At the r2SCAN+SOC level, CuCo3Ti2 (R-3m, No. 166) (remark: doubtful) shows a calculated band gap of 0.00 eV.